compound & symmetry & functional & cell parameter a [Å] & cell length c [Å] & mass per unit volume [g/cm3] & average nearest-neighbor distance ⟨d$_{NN}$⟩ [Å] & minimum interatomic distance [Å] \\
\hline
tetragonal PtAu$_3$ & P4/mmm, no. 123 & r²SCAN & 2.896 & 8.084 & 19.25 & 2.855 & 2.841 \\